compound	space group	system	functional	remark	result
GeSe	P63/mmc	at 1 GPa	PBEsol	-	density of states within about 0.2 eV of the Fermi level 0.173 states/eV per atom; mean Fermi velocity 7.085 10⁵ m/s
orthorhombic Gd₃Cd₇	Cmmm	-	r2SCAN	-	density of states within about 0.2 eV of the Fermi level 0.466 states/eV per atom; spin polarisation near the Fermi level 3.19 %; shear modulus (Hill average) 19.11 GPa; Young's modulus (Hill average) 51.66 GPa; largest spin moment on one atom 7.442 μB; Poisson's ratio (Hill average) 0.352
monoclinic Sr₂MgNbO₆	C2/m	+3% biaxial strain in the (001) plane, other dimensions held	PBEsol	-	density of states within about 0.2 eV of the Fermi level 0.728 states/eV per atom; energy relative to the unstrained cell 19.26 meV/atom; mean in-plane stress, positive in tension 7.916 GPa
tetragonal VAg₆In	P4/mmm	-	LDA	not the ground state	density of states within about 0.2 eV of the Fermi level 0.612 states/eV per atom; spin polarisation near the Fermi level 26.57 %; largest spin moment on one atom 2.304 μB
hexagonal CaLi₂Al	P6₃/mmc	-	HLE17	-	density of states within about 0.2 eV of the Fermi level 0.586 states/eV per atom
rhombohedral HfAuF₆	R3̄	-	LDA	doubtful: a missing or small moment may come from starting with too little spin, or none	density of states within about 0.2 eV of the Fermi level 0.967 states/eV per atom
orthorhombic PdCu₄Mg₃Zn	Fmm2	-	r2SCAN+SOC	-	density of states within about 0.2 eV of the Fermi level 0.302 states/eV per atom
cubic Cd₃PbTe₄	Pm3̄m	on the lattice of Hg3PbTe4	r2SCAN	-	density of states within about 0.2 eV of the Fermi level 0.223 states/eV per atom
monoclinic Fe₂Pd₃Ni₃	Pm	-	LDA (VWN)	-	density of states within about 0.2 eV of the Fermi level 1.084 states/eV per atom; spin polarisation near the Fermi level -57.63 %; largest spin moment on one atom 2.711 μB
cubic UV₂	Fd3̄m	-	HSEsol	-	density of states within about 0.2 eV of the Fermi level 1.314 states/eV per atom
hexagonal TiZnGa	P6₃/mmc	-	LDA	-	density of states within about 0.2 eV of the Fermi level 0.461 states/eV per atom
tetragonal HfVSb	I4/mmm	-	PBEsol	-	density of states within about 0.2 eV of the Fermi level 0.555 states/eV per atom
monoclinic FeCoNi₂B₄	Pm	+3% uniaxial strain along [100]	LDA	-	density of states within about 0.2 eV of the Fermi level 0.466 states/eV per atom
tetragonal TiRh	-	-	LDA (VWN)	-	density of states within about 0.2 eV of the Fermi level 1.259 states/eV per atom; mean Fermi velocity 3.490 10⁵ m/s
orthorhombic RhCu₂Al₄	Cmmm	-	WC	-	density of states within about 0.2 eV of the Fermi level 0.244 states/eV per atom
cubic IrPt₃	Pm3̄m	-	rMS-RPBEl	doubtful	density of states within about 0.2 eV of the Fermi level 1.496 states/eV per atom; mean Fermi velocity 3.371 10⁵ m/s
tetragonal Ti₂Nb₃Ru₅	P4/mmm	+4.5% shear strain between [001] and [110]	LDA	-	density of states within about 0.2 eV of the Fermi level 0.944 states/eV per atom
trigonal Pt₂Al₃	P3̄m1	-2.4% uniaxial strain along [0001]	LDA	-	density of states within about 0.2 eV of the Fermi level 0.179 states/eV per atom; uniaxial stress, positive in tension -7.184 GPa
rhombohedral Zr₂W₃Cr	R3̄m	-	PBEsol	-	density of states within about 0.2 eV of the Fermi level 0.513 states/eV per atom
HfMo2N2	Immm	-	vdW-DF3-opt1	-	density of states within about 0.2 eV of the Fermi level 0.466 states/eV per atom
monoclinic Ca₂HfSnPN₃	Pm	-	PBEsol	-	density of states within about 0.2 eV of the Fermi level 0.043 states/eV per atom
La2Ir5PtCd	Cm	at 20 GPa	r2SCAN	-	density of states within about 0.2 eV of the Fermi level 0.812 states/eV per atom
rhombohedral TmCsTe₂	R3̄m	-	LDA+U	-	density of states within about 0.2 eV of the Fermi level 1.422 states/eV per atom; mean Fermi velocity 1.510 10⁵ m/s; spin polarisation near the Fermi level -52.06 %; largest spin moment on one atom 1.296 μB
trigonal ordered Hf₀.₅Zr₀.₅NbN₂	P3m1	-	r2SCAN+D3(BJ)	-	density of states within about 0.2 eV of the Fermi level 0.294 states/eV per atom
Ca2Zn4AlGa3	C222	-	LDA	-	density of states within about 0.2 eV of the Fermi level 0.320 states/eV per atom
Sn3C2Si3	P3m1	-	mBEEF	-	density of states within about 0.2 eV of the Fermi level 0.316 states/eV per atom
orthorhombic Co₃Ga	Immm	-	TASK	-	density of states within about 0.2 eV of the Fermi level 0.571 states/eV per atom; mean Fermi velocity 4.354 10⁵ m/s; spin polarisation near the Fermi level -54.44 %; largest spin moment on one atom 1.887 μB
orthorhombic CaAuO₂	Cmmm	on the lattice of SrAuO2	MS2	-	density of states within about 0.2 eV of the Fermi level 0.066 states/eV per atom
monoclinic VReTe₄	Cm	at 4 GPa	LDA	-	density of states within about 0.2 eV of the Fermi level 0.515 states/eV per atom
B19 VPt	Pmma	-	r2SCAN+rVV10	-	density of states within about 0.2 eV of the Fermi level 0.965 states/eV per atom; mean Fermi velocity 3.255 10⁵ m/s
rhombohedral Sc₂InO	R3̄m	at 3 GPa	r2SCAN	-	density of states within about 0.2 eV of the Fermi level 0.290 states/eV per atom; mean Fermi velocity 5.113 10⁵ m/s
Hf2AgAs4	P-4m2	-	r2SCAN	-	density of states within about 0.2 eV of the Fermi level 0.146 states/eV per atom